Calculated properties

With rev-vdW-DF2, we obtain for RhPt₃Pd₃ in R3̄, #148 a N(E) within ~0.4 eV of EF of 1.618 states/eV per atom.
Calculations on Zr2O in P-3m1 with r²SCAN yield a N(E) within ~0.4 eV of EF of 0.313 states/eV per atom.